Computed values

Q: What does HSE06-D3(BJ)//r2SCAN+rVV10 give for methoxo(methyl)bis(methylcyclopentadienyl)hafnium adsorbed on α-cristobalite SiO2(101) surface with a single-silanol density of 4.9 nm⁻² (in-plane cell area 1.63 nm²) (remark: not checked against measurements)?
A: The energy of molecular adsorption, with negative values meaning bound is -1.23 eV.

Q: What does transition-state theory on optB88-vdW//r2SCAN+rVV10 give for the reaction Ru(tmm)(CO)3 → C7H5O3Ru* + H* (by C-H scission, and then H2O leaves to the gas; Ru(tmm)(CO)3 = tricarbonyl(trimethylenemethane)ruthenium) at a full inhibitor layer of aniline (bound by aniline + OH* → C6H6N* + H2O; 3.6 per nm²), less one molecule per cell, on wurtzite-structure (B4) CoO(0001) with 5.7 bridging OH per nm², standing in for the native oxide of cobalt (1.40 nm² surface unit cell, gas-phase pressure of 10 Pa) (remark: not checked against measurements; other bonds change too; this method nearly closes the oxide's gap; with estimated vibrations)?
A: The Ea,des of the gaseous product at 250 °C (Arrhenius) is 0.51 eV and the common logarithm of k_des in s⁻¹ for the volatile product at 250 °C is 11.9.

Task: estimate the transition-state theory on optB88-vdW//r2SCAN+rVV10 result for the reaction Ru(C6H6)(chd·H)* + H2 → RuH(C6H6)(chd·H)* + H* (with that H on an atom that held the fragment) on amorphous TiO2 with 4.1 OH per nm² after the reaction O-H* + Ru(C6H6)(chd) → O-Ru(C6H6)(chd·H)* (1.46 nm² surface unit cell, gas-phase pressure of 10 Pa) (remark: not checked against measurements; a lower path may exist; one patch of a glass that a learned potential made; with estimated vibrations).
Answer: log10 of the rate constant from the adsorbed state in s⁻¹ at 250 °C 1.7

Task: estimate the optB88-vdW//r2SCAN+rVV10 result for bis(ethylcyclopentadienyl)ruthenium adsorbed on a full inhibitor layer of (dimethylamino)trimethylsilane (bound by SiMe3(NMe2) → SiC3H9* + C2H6N*; 1.1 per nm²) on O-precovered Ru(0001) (θ = 0.25 ML, hcp hollows, 2×2 structure) (in-plane cell area 1.76 nm²) (remark: not checked against measurements).
Answer: energy of molecular adsorption, with negative values meaning bound -1.17 eV

Q: What does rev-vdW-DF2//r2SCAN+rVV10 give for H2 adsorbed on amorphous Si3N4 with 4.3 NH2 and 4.3 NH per nm², carrying the product of N-H* + Ru(EtCp)(NC4H4) → N-Ru(EtCp)* + pyrrole (in-plane cell area 1.16 nm²) (remark: not checked against measurements; one patch of a glass that a learned potential made; the precursor's own reaction is doubtful; the slab has a lower form)?
A: The energy of molecular adsorption, with negative values meaning bound is -0.10 eV.

Task: estimate the transition-state theory on HSE06-D3(BJ)//r2SCAN+rVV10 result for the reaction [C6H5O3P]H* + HfCl4 → [C6H5O3P]HfCl3* + HCl at a full inhibitor layer of phenylphosphonic acid (bound by PhPO3H2 + OH* → PC6H5O3* + H* + H2O; 3.3 per nm²), less one molecule per cell, on a-HfO2 slab with 6.7 surface OH per nm² (1.19 nm² surface unit cell, gas-phase pressure of 10 Pa) (remark: not checked against measurements; one patch of a glass that a learned potential made; with estimated vibrations).
Answer: Arrhenius activation energy for reaction from the adsorbed state (250 °C) 0.62 eV, log10 of the rate constant from the adsorbed state in s⁻¹ at 250 °C 7.1, log10(k_−1/s⁻¹) for the reverse step at 250 °C 10.0 and log10 of the reaction probability at 250 °C 0.0

Task: estimate the transition-state theory on rev-vdW-DF2//r2SCAN+rVV10 result for the reaction MoO2Br2 → MoO2Br* + Br* at a full inhibitor layer of bis(dimethylamino)dimethylsilane (bound by SiMe2(NMe2)2 → SiC4H12N* + C2H6N*; 1.3 per nm²) on bare W(110) slab (1.48 nm² surface unit cell, gas-phase pressure of 10 Pa) (remark: not checked against measurements; a lower path may exist; from a constrained structure, not a true saddle; other bonds change too; the inhibitors move aside, over an unknown barrier; the top may be a constrained point on the way into the layer; with estimated vibrations).
Answer: log10 of the site-normalised net rate (s⁻¹) at 250 °C, parallel reactions not considered 1.2, log10 of the site-normalised net rate (s⁻¹) at 400 °C, parallel reactions not considered 0.7 and log10 of the site-normalised net rate (s⁻¹) at 550 °C, parallel reactions not considered 0.4

Task: estimate the rev-vdW-DF2//r2SCAN+rVV10 result for a full inhibitor layer of iodoethane (bound by EtI → C2H5* + I*) on bare Mo(110) (1.54 nm² cell, 2.6 molecules per nm²) (remark: r2SCAN+rVV10 missed its lab check on layers' densities and losses).
Answer: mean ΔE_rxn per molecule -3.35 eV

Q: What does rev-vdW-DF2//r2SCAN+rVV10 give for the reaction Mo(PhEt)2 → MoC8H10* + C8H10* (Mo(PhEt)2 = bis(ethylbenzene)molybdenum) on bare Cu(111) (1.48 nm² cell) (remark: not checked against measurements; a structure isn't fully relaxed)?
A: The reaction energy with the products still adsorbed and the surface annealed, referenced to the separated reactants is -1.11 eV.

Task: estimate the r2SCAN+rVV10 result for the reaction Ge-H* + RuO4 → Ge-(RuO4·H)* on Ge(100)-(2×1) with H-Ge-Ge-H surface dimers (one H per dimer atom) (in-plane cell area 1.28 nm²).
Answer: H–O separation at the saddle point for the bond that forms 1.73 Å, O–Ge separation at the saddle point for the bond that forms 2.56 Å, dTS(Ge–H) of the bond cleaved in the reaction 1.59 Å, lower bound for the imaginary normal-mode frequency of the first-order saddle point 252 cm-1 and zero-point energy correction to the transition-state energy relative to the separated reactants -0.04 eV

Q: What does transition-state theory on HSE06-D3(BJ)//r2SCAN+rVV10 give for the reaction F* + HfCl4 → Cl* + HfFCl3 at a full inhibitor layer of aniline (bound by aniline → aniline*; 0.9 per nm²) on a-Al2O3 (F coverage: 7.2 nm⁻²) (1.11 nm² surface unit cell, gas-phase pressure of 10 Pa) (remark: not checked against measurements; in the adsorbed product the ligand only bridges to the surface; one patch of a glass that a learned potential made; the slab has a lower form; with estimated vibrations)?
A: The log10(k_−1/s⁻¹) for the reverse step at 250 °C is 10.0, the Ea,des of the gaseous product at 250 °C (Arrhenius) is 1.31 eV and the common logarithm of k_des in s⁻¹ for the volatile product at 250 °C is 5.1.

Task: estimate the transition-state theory on HSE06-D3(BJ)//r2SCAN+rVV10 result for the reaction Ru(tmm)(CO)3 → Ru(tmm)(CO)2* + CO (Ru(tmm)(CO)3 = tricarbonyl(trimethylenemethane)ruthenium) at a full inhibitor layer of (dimethylamino)trimethylsilane (bound by SiMe3(NMe2) + H* → SiC3H9* + C2H7N; 3.4 per nm²) on (2×1)-reconstructed Si(100) with each dimer capped by one OH and one H (OH groups all on the same side of the row) (1.18 nm² surface unit cell, gas-phase pressure of 10 Pa) (remark: not checked against measurements; a surface atom is drawn up, over an unknown barrier; from a constrained structure, not a true saddle; its electronic state is in doubt; other bonds change too; with estimated vibrations).
Answer: Arrhenius activation energy for reaction from the adsorbed state (250 °C) 6.06 eV, log10 of the rate constant from the adsorbed state in s⁻¹ at 250 °C -45.1 and log10 of the reaction probability at 250 °C -59.7

Task: estimate the transition-state theory on r2SCAN+rVV10 result for the reaction O-[C3H9Si]* + MoCl5 → O-MoCl4* + [C3H9Si]Cl at a full inhibitor layer of (dimethylamino)trimethylsilane (bound by SiMe3(NMe2) + H* → SiC3H9* + C2H7N; 3.3 per nm²) on Si0.5Ge0.5(100) surface with each dimer's Si bearing OH and its Ge bearing H, on alternate sides of the dimer row (1.22 nm² surface unit cell, gas-phase pressure of 10 Pa) (remark: not checked against measurements; a higher saddle may lie on the way; an electron may have moved between the precursor and the surface; from a constrained structure, not a true saddle; one random arrangement of the alloy; with estimated vibrations).
Answer: log10 of the site-normalised net rate (s⁻¹) at 250 °C, parallel reactions not considered -30.6, log10 of the site-normalised net rate (s⁻¹) at 400 °C, parallel reactions not considered -23.8 and log10 of the site-normalised net rate (s⁻¹) at 550 °C, parallel reactions not considered -19.4

Task: estimate the transition-state theory on optB88-vdW//r2SCAN+rVV10 result for the reaction Ru(cymene)(chd·H)* + H2 → Ru(chd·H)(H2)* + cymene (with the co-reactant's H-H bond parted) on hydroxylated monoclinic ZrO2(-111), with 4.5 bridging OH per nm², carrying the product of O-H* + Ru(cymene)(chd) → O-Ru(cymene)(chd·H)* (1.33 nm² surface unit cell, gas-phase pressure of 10 Pa) (remark: not checked against measurements; a higher saddle may lie on the way; a lower path may exist; the adsorbed product is no minimum; the saddle covers only part of the step).
Answer: log10 of the site-normalised net rate (s⁻¹) at 150 °C, parallel reactions not considered -14.3, log10 of the site-normalised net rate (s⁻¹) at 250 °C, parallel reactions not considered -9.9, log10 of the site-normalised net rate (s⁻¹) at 350 °C, parallel reactions not considered -6.9 and log10 of the site-normalised net rate (s⁻¹) at 450 °C, parallel reactions not considered -4.8

Q: What does r2SCAN+rVV10 give for the reaction O-H* + MoO2Cl2 → O-MoO2Cl* + HCl at a full inhibitor layer of bis(dimethylamino)dimethylsilane (bound by SiMe2(NMe2)2 + H* → SiC4H12N* + C2H7N; 2.0 per nm²) on model native oxide of Mo: a-MoO3, 4.1 OH nm⁻² (in-plane cell area 1.46 nm²) (remark: not checked against measurements; from a constrained structure, not a true saddle; one patch of a glass that a learned potential made)?
A: The ΔE‡ relative to the separated reactants is -0.08 eV, the Ea from the adsorbed state is 0.68 eV and the transition-state energy difference between the inhibited and uninhibited surfaces (inhibited − uninhibited, each at its best site) is -0.11 eV.

Task: estimate the optB88-vdW//r2SCAN+rVV10 result for MoO2Cl2 adsorbed on GaN(0001), with OH on three in four of the top Ga atoms and H2O on the rest (1.05 nm² cell) (remark: not checked against measurements; includes a rearrangement of the surface; the polar slab has an unscreened field; the slab has a lower form).
Answer: energy of molecular adsorption, with negative values meaning bound -1.31 eV

Task: estimate the transition-state theory on r2SCAN+rVV10 result for the reaction Ru(chd)(CO)2* + H2 → Ru(chd)(CO)(H2)* + CO on TiN(111), with a full layer of O in the places of the next N, and H on one O in three, carrying the product of Ru(chd)(CO)3 → Ru(chd)(CO)2* + CO (0.93 nm² cell, gas at 10 Pa) (remark: not checked against measurements; the ligand could probably leave far faster unaided; the saddle may be that of another motion; with estimated vibrations).
Answer: log10 of the site-normalised net rate (s⁻¹) at 150 °C, parallel reactions not considered -18.8, log10 of the site-normalised net rate (s⁻¹) at 250 °C, parallel reactions not considered -14.7, log10 of the site-normalised net rate (s⁻¹) at 350 °C, parallel reactions not considered -11.9 and log10 of the site-normalised net rate (s⁻¹) at 450 °C, parallel reactions not considered -9.9

Task: estimate the transition-state theory on rev-vdW-DF2//r2SCAN+rVV10 result for MoO2Cl2 adsorbed on a full inhibitor layer of pyridine (bound by pyridine → C5H4N* + ½ H2; 4.2 per nm²), less one molecule per cell, on bare Pt(111) slab (in-plane cell area 1.67 nm²) (remark: not checked against measurements; with estimated vibrations).
Answer: molecular desorption activation energy from the local Arrhenius slope at 400 °C 1.13 eV, base-10 logarithm of the rate constant for desorption of the intact molecule in s⁻¹ at 250 °C 6.5, base-10 logarithm of the rate constant for desorption of the intact molecule in s⁻¹ at 400 °C 8.9 and base-10 logarithm of the rate constant for desorption of the intact molecule in s⁻¹ at 550 °C 10.5

Task: estimate the r2SCAN+rVV10 result for the reaction MoO(OH)(acac)2* + H2 → MoHO(OH)(acac)* + Hacac on AlN(0001), with NH2 on three in four of the top Al atoms and NH3 on the rest, carrying the product of N-H* + MoO2(acac)2 → N-MoO(OH)(acac)2* (1.00 nm² cell) (remark: the polar slab has an unscreened field; the precursor's own reaction is doubtful).
Answer: Mo-H distance of the bond formed in the reaction, in the product geometry 1.73 Å

Task: estimate the transition-state theory on HSE06-D3(BJ)//r2SCAN+rVV10 result for the reaction MoO2Br* + H2 → MoHO2* + HBr on copper native-oxide model Cu2O(100) (5.6 bridging OH nm⁻²) with the O-MoO2Br* formed by O-H* + MoO2Br2 → O-MoO2Br* + HBr (1.43 nm² surface unit cell, gas-phase pressure of 10 Pa) (remark: not checked against measurements).
Answer: log10 of the site-normalised net rate (s⁻¹) at 150 °C, parallel reactions not considered -14.3, log10 of the site-normalised net rate (s⁻¹) at 250 °C, parallel reactions not considered -11.1, log10 of the site-normalised net rate (s⁻¹) at 350 °C, parallel reactions not considered -8.9 and log10 of the site-normalised net rate (s⁻¹) at 450 °C, parallel reactions not considered -7.3

Q: What does optB88-vdW//r2SCAN+rVV10 give for H2 adsorbed on amorphous WO3 with 4.1 OH per nm² (a model of tungsten's native oxide), carrying the product of Mo(PhEt)2 → Mo(PhEt)* + PhEt (in-plane cell area 1.46 nm²) (remark: not checked against measurements; one patch of a glass that a learned potential made; the precursor's own reaction is doubtful)?
A: The energy of molecular adsorption, with negative values meaning bound is -0.15 eV.

Q: What does transition-state theory on r2SCAN+rVV10 give for the reaction Si-H* + Hf(OtBu)4 → Si-Hf(OtBu)3* + tBuOH (Hf(OtBu)4 = tetrakis(tert-butoxo)hafnium) on fully H-covered 4H-SiC(0001) with one adatom on each top Si site (1.56 nm² surface unit cell, gas-phase pressure of 10 Pa) (remark: this method missed its lab check on sticking probabilities; from a constrained structure, not a true saddle; on the hexagonally stacked one of this polytype's two terraces; with estimated vibrations)?
A: The Arrhenius activation energy for reaction from the adsorbed state (250 °C) is 2.28 eV, the log10 of the prefactor of the reaction from the adsorbed state in s⁻¹ at 250 °C is 8.7, the log10 of the rate constant from the adsorbed state in s⁻¹ at 250 °C is -13.2 and the log10 of the reaction probability at 250 °C is -26.4.

Task: estimate the transition-state theory on r2SCAN+rVV10 result for RuO4 adsorbed on amorphous InGaZnO4 with 6.9 OH per nm² (1.16 nm² cell) (remark: not checked against measurements; one patch of a glass that a learned potential made; the slab has a lower form).
Answer: molecular desorption activation energy from the local Arrhenius slope at 250 °C 0.81 eV, log10 of the pre-exponential factor for molecular desorption in s⁻¹ at 250 °C 16.9, base-10 logarithm of the rate constant for desorption of the intact molecule in s⁻¹ at 150 °C 7.2, base-10 logarithm of the rate constant for desorption of the intact molecule in s⁻¹ at 250 °C 9.1, base-10 logarithm of the rate constant for desorption of the intact molecule in s⁻¹ at 350 °C 10.3 and base-10 logarithm of the rate constant for desorption of the intact molecule in s⁻¹ at 450 °C 11.2

Task: estimate the RPBE//r2SCAN+rVV10 result for bis(ethylcyclopentadienyl)ruthenium adsorbed on bare Ta(110) slab (in-plane cell area 1.23 nm²) (remark: not checked against measurements; the adsorbed molecule has a nearly broken bond).
Answer: energy of molecular adsorption, with negative values meaning bound -1.40 eV